Calculated properties

r2SCAN+rVV10 predicts that BaMnS2 (Cmcm) has a net magnetic moment of 0.00 μB per atom.
r2SCAN meta-GGA gives barium monoferrite (BaFe2S4) (I4/m) a net magnetic moment of 0.00 μB per atom.
r2SCAN+rVV10 predicts that Pd2AuF6 (C2/m) has a net magnetic moment of 0.00 μB per atom.
r2SCAN meta-GGA predicts that EuPdP (P6$_3$/mmc) has a net magnetic moment of 2.22 μB per atom.
r2SCAN+rVV10 gives C$_{22}$H$_{18}$CoN$_2$O$_{10}$ (P$\bar{1}$) a net magnetic moment of 0.06 μB per atom.
r2SCAN+U predicts that La$_3$MoO$_6$ (R$\bar{3}$) has a net magnetic moment of 0.00 μB per atom.
r2SCAN+rVV10 predicts that NiCoMnTe$_3$ (P2$_1$/m) has a net magnetic moment of 0.00 μB per atom.
r2SCAN meta-GGA predicts that Hf$_2$Co$_{12}$P$_7$ (P$\bar{6}$) has a net magnetic moment of 0.34 μB per atom.